r2SCAN+SOC run on Ti4TaV3C4 (R3m), neutral vanadium monovacancy (v_{V}), 24-atom cell finished: N(E) within ~0.4 eV of EF = 0.652 states/eV per atom